DFT results

DFT-r2SCAN predicts that orthorhombic Ni2CaP4 (100) (space group Fddd) (6.4 Å film) has a mean NN distance of 2.263 Å, a slab thickness between the outermost nuclei of 5.686 Å and a shortest interatomic distance of 2.116 Å.
DFT-PBEsol predicts that the (001) surface of SrMgGe3 (space group Cmcm) (4.0 Å film) has a mean NN distance of 2.665 Å, a slab thickness between the outermost nuclei of 2.366 Å and a shortest interatomic distance of 2.453 Å.
DFT-PBEsol gives a (110) surface slab of RuV (about 13 Å thick, with Co for the outermost Ru) a mean NN distance of 2.462 Å, a thickness between the outermost atoms of 10.48 Å and a substituent–host NN distance in the slab of 2.235 Å.
DFT-r2SCAN predicts that the (110) surface of Zr2Ti2VN5 (space group I4mm) (8.7 Å film) has a mean NN distance of 2.065 Å, a slab thickness between the outermost nuclei of 6.749 Å and a shortest interatomic distance of 1.955 Å.
DFT-r2SCAN gives orthorhombic GaAgSc (100) (space group Immm) (8.9 Å film) a mean NN distance of 2.708 Å, a slab thickness between the outermost nuclei of 6.966 Å and a shortest interatomic distance of 2.526 Å.
DFT-r2SCAN predicts that orthorhombic RuMoNb3 (010) (space group Cmcm) (16.1 Å film) has a mean NN distance of 2.723 Å, a slab thickness between the outermost nuclei of 14.24 Å and a shortest interatomic distance of 2.681 Å.
DFT-r2SCAN gives monoclinic Mo4W2Ta2Ti (001) (space group C2/m) (13.4 Å film) a mean NN distance of 2.691 Å, a slab thickness between the outermost nuclei of 11.15 Å and a shortest interatomic distance of 2.648 Å.
DFT-r2SCAN gives tetragonal ordered Hf0.75Zr0.25C (110) (space group P4/mmm) (4.6 Å film) a mean NN distance of 2.202 Å, a slab thickness between the outermost nuclei of 2.242 Å and a shortest interatomic distance of 2.188 Å.